* RbTaN2 (space group Pna21): r2SCAN ρ 6.17 g cm⁻³, ΔE vs. competing phases -234 meV atom⁻¹, crystal binding energy relative to isolated atoms 5.68 eV per atom
* hexagonal Mg2TeS (space group P63/mmc): r2SCAN+rVV10 magnetic moment per atom 0.0 Bohr magnetons per atom
* rhombohedral Ba2AuSn16 (space group R-3m): r2SCAN calculated energy gap 0.0 eV
* hexagonal AlTi4Si2N8 (space group P63mc): r2SCAN ρ 4.28 g cm⁻³, ΔE vs. competing phases 85 meV atom⁻¹, crystal binding energy relative to isolated atoms 6.24 eV per atom, DOS at E_F 0.22 per eV per atom
* monoclinic CsRbHf6O13 (space group Cm): r2SCAN calculated energy gap 5.1 eV
* hexagonal BaMgPt2O6 (space group P63/mcm), temperature: 300: HSE06 largest eigenvalue of the κ_l tensor at 300 K (HSE06 + BTE) 16.07 W m-1 K-1, isotopically pure mean κ_L at 300 K (HSE06, BTE) 11.92 W m-1 K-1, relative weight of the four-phonon channel in the scattering of phonons that carry heat, from HSE06-based Boltzmann transport at 300 K 7.2 %, cutoff MFP giving half of the total lattice thermal conductivity at 300 K by the BTE with the HSE06 hybrid functional 29.4 nm, lattice thermal conductivity κ_a at 300 K (Boltzmann transport, HSE06 hybrid functional) 16.07 W m-1 K-1, HSE06 phonon thermal conductivity in the b direction at 300 K from Boltzmann transport theory 16.07 W m-1 K-1
* orthorhombic ScZrSb2 (space group Pmma): r2SCAN+rVV10 shear modulus G 48 GPa, Young's modulus (Y) 121 GPa
* orthorhombic TlCuO (space group P212121): r2SCAN+U formation energy per atom -0.6 eV per atom